First-principles data

Calculations on interstitial N in monoclinic HfO2 [P21/c] (net spin 1 μB at charge -2 and 0 μB at charge -3) with DFT (r2SCAN) (remark: one charge is never the lowest (negative U); the same atoms are lower as another defect; the carrier changes its orbital on the way; such barriers missed their lab check, and real ones can be far lower) yield a classical electron capture barrier at charge -2 from the configuration coordinate diagram of 0.08 eV and a nonradiative electron capture barrier in the Marcus approximation, charge state -2 before capture of 0.05 eV. Calculations on wurtzite GaN with Mg on 8.33% of the cation sites and Ti on 8.33% of the cation sites ((0001) film at 0% biaxial strain, one quasi-random Ga40Mg4Ti4N48 cell) with r²SCAN+rVV10 (remark: this method missed its lab check) yield an ε_∞ perpendicular to c of 5.61 and an electronic dielectric constant along [0001] of 5.85.